Calculated properties

| Compound | Symmetry | Case | Functional | Remark | Result |
|---|---|---|---|---|---|
| cubic In4BiSb3 | P-43m | under uniaxial strain of +1.6% in the [001] direction | DFT-r2SCAN | - | theoretical density 5.921 g cm⁻³; average nearest-neighbor distance ⟨d_NN⟩ 2.860 Å; shortest Bi nearest-neighbour distance 2.903 Å; largest Bi–ligand distance in the first coordination shell 2.903 Å; strain averaged over the two transverse directions -0.560 % |
| rhombohedral NaZr2BiTe2 | R-3m | - | DFT-r2SCAN | - | ΔH_f -0.85 eV atom⁻¹ |
| tetragonal LuAs2O4Cl | P4/mmm | - | MACE-MPA-0 (machine-learned potential) | - | cell volume per atom 13.8 A^3/atom |
| tetragonal PtNi2Ga | I-4m2 | - | DFT-HSE06 | doubtful | lowest Γ-point phonon frequency excluding acoustic modes (imaginary reported as negative) -112.7 1/cm |
| orthorhombic Gd2MnFe2 | Immm | - | PBEsol+SOC | - | electronic density of states near the Fermi level (within about 0.2 eV) 1.137 states/eV per atom; largest single-site spin moment (m_max) 6.864 μB; largest orbital moment magnitude on any atom 0.022 μB |
| orthorhombic ordered GaP0.8Sb0.2 | Imm2 | biaxial ε_∥ = -0.5%, (100) plane | DFT-HSE06 | - | largest Sb–ligand distance in the first coordination shell 2.606 Å; strain perpendicular to the (100) plane 0.260 % |
| trigonal InGa5P3Sb3 | P3m1 | - | GAM | doubtful: differences from other cells or methods may come from unequal k-meshes, smearings or other settings | lowest Γ-point phonon frequency excluding acoustic modes (imaginary reported as negative) 28.93 1/cm |
| trigonal MgTlSbCl6 | P312 | - | rVV10+SOC | doubtful: it relaxed to a cell whose proportions differ from the given one's by over 8% | m_e* 1.61 m_e |
| tetragonal HfMoNiSi2 | I-4m2 | - | PET-OMat-S (machine-learned potential) | without LO-TO splitting | maximum zone-center phonon frequency (no LO-TO splitting) 492 1/cm |
| orthorhombic Li3TaSe2Te2 | Cmm2 | - | HISS | - | transverse elastic wave velocity in the polycrystal 1.188 km/s; elastic Debye temperature θ_D 121.4 K |
| orthorhombic Lu2SSe2 | Immm | - | DFT-r2SCAN | - | ΔH_f -2.15 eV atom⁻¹ |
| Rh2AlB2 | I4/mmm | - | MACE-MPA-0 (machine-learned potential) | - | isotropic shear modulus μ (Hill approximation) 69.55 GPa; VRH Young's modulus 189.4 GPa; elastic constant C11 321.0 GPa; elastic constant C12 126.1 GPa; elastic constant C13 208.0 GPa; elastic constant C33 374.7 GPa |
| rhombohedral Ni5Pd | R32 | - | DFT-PBEsol | - | lowest Γ-point phonon frequency excluding acoustic modes (imaginary reported as negative) 119.6 1/cm |
| Nb2WCN2 | Pm | - | r2SCAN+SOC | - | electronic density of states near the Fermi level (within about 0.4 eV) 0.162 states/eV per atom |
| rhombohedral AuAgCl6 | R-3 | biaxial ε_∥ = -1.5%, (0001) plane | DFT-r2SCAN | - | strain energy per atom 0.789 meV per atom; mean in-plane stress (negative in compression) -0.369 GPa |
| LuScAu2O6 | P2/m | - | r2SCAN+SOC | - | cell volume per atom 13.4 A^3/atom |
| rhombohedral GaAl3BAs5 | R3m | biaxial ε_∥ = -0.75%, (0001) plane | DFT-PBEsol | - | cell volume per atom 20.7 A^3/atom |
| orthorhombic Y2RuSi | Amm2 | - | r2SCAN+rVV10 | - | ΔH_f -0.68 eV atom⁻¹ |
| CoGeSTe | Cm | - | DFT-r2SCAN | - | electronic density of states near the Fermi level (within about 0.2 eV) 0.518 states/eV per atom |
| ZrTiB4 | P6/mmm | 1 + 1 superlattice | DFT-r2SCAN | - | electronic density of states near the Fermi level (within about 0.4 eV) 0.126 states/eV per atom; intraband plasma frequency ω_p (isotropic average) 4.062 eV; intraband plasma frequency ω_p (E ∥ ab) 4.230 eV; c-axis Drude plasma frequency 3.703 eV; directionally averaged resistivity–mean free path product 22.78 10⁻¹⁶ Ω m²; basal-plane ρλ 20.41 10⁻¹⁶ Ω m² |
| monoclinic Fr2Li3IBr4 | Cm | - | DFT-PBEsol | - | average high-frequency dielectric constant 3.189; mean long-wavelength refractive index 1.786 |
| rhombohedral ordered In0.2Al0.8P0.6As0.4 | R3m | - | GFN1-xTB (tight binding) | without LO-TO splitting | maximum zone-center phonon frequency (no LO-TO splitting) 435 1/cm |
| hexagonal Ca3BSbO3 | P63/mmc | - | MACE-MPA-0+D3(BJ) (machine-learned potential) | without LO-TO splitting | maximum zone-center phonon frequency (no LO-TO splitting) 1248 1/cm |
| orthorhombic V6RuMo | Amm2 | - | DFT-PBEsol | - | resistivity ρ at 300 K 15.4 μΩ cm |
| hexagonal MoRu2Ni | P-6m2 | external pressure of 4.5 GPa | DFT-r2SCAN | - | basal-plane resistivity due to electron-phonon scattering at 300 K 24.32 μΩ cm; phonon-induced electrical resistivity in the c direction at 300 K 33.26 μΩ cm; electron-phonon coupling constant λ 0.836; electron mean free path λ (300 K) 2.488 nm |
| CoBi2O6 | P-31m | +1.6% uniaxial strain along [0001] | DFT-PBEsol | - | strain energy per atom 0.291 meV per atom |
| cubic Ag3VTe4 | P-43m | - | DFT-HSE06 | - | cell volume per atom 34.3 A^3/atom |
| tetragonal Ag2CdO4 | I41/a | - | DFT-r2SCAN | doubtful | directional harmonic mean hole mass ⟨1/m_h*⟩⁻¹ 1.984 m_e |
| orthorhombic Zr2TaRu6Sn3 | Cmmm | - | DFT-PBEsol | - | lowest Γ-point phonon frequency excluding acoustic modes (imaginary reported as negative) 61.57 1/cm |
| tetragonal Rb2KTcO4 | I-4 | - | DFT-r2SCAN | - | lattice parameter a 6.396 Å; c 7.862 Å; theoretical density 3.841 g cm⁻³; average nearest-neighbor distance ⟨d_NN⟩ 2.168 Å; shortest Rb nearest-neighbour distance 2.789 Å; largest Rb–ligand distance in the first coordination shell 2.871 Å |
| chalcopyrite CdSnSb2 | - | biaxial ε_∥ = +2.4%, (100) plane | PET-MAD-S 1.6+D3(BJ) (machine-learned potential) | - | strain energy per atom 5.806 meV per atom; mean in-plane stress (negative in compression) 1.174 GPa |
| trigonal ZrTa3Al2C2 | P3m1 | - | DFT-PBEsol | - | ΔH_f -0.62 eV atom⁻¹ |